Calculated properties

formula  system  theory  remark  absolute value of the vacuum-level discontinuity across the film [eV]
a free-standing (011) film of 8 cation layers cut from non-polar orthorhombic (Pbcn) HfO2  indexed on a 4.9 × 5.7 × 5.2 Å cell, with 3 H2O taken up on each face per 38 Å² cell  LDA on r2SCAN+rVV10 geometries  not checked against measurements; sensitive to the arrangement of H  0.01
isolated slab with 6 metal-atom layers built from bulk P21/c Hf0.5Zr0.5O2 in the (001) orientation  Hf and Zr in alternate planes, with 4 H2O taken up on each face per 27 Å² cell  r2SCAN on r2SCAN+rVV10 geometries  not checked against measurements; some molecules are loosely bound and turn easily; sensitive to the arrangement of H  0.17